At the r2SCAN+rVV10 level, PH₃ adsorption on GaN(0001) covered by NH₂ on 0.75 and NH₃ on 0.25 of the top Ga atoms (coverage 0.95 per nm², intact) (remark: the slab has an unscreened polarization field) shows a closest-contact distance between adsorbate P and surface N atoms not bonded to each other of 3.29 Å and a largest change in P–H bond distance upon adsorption of 0.003 Å.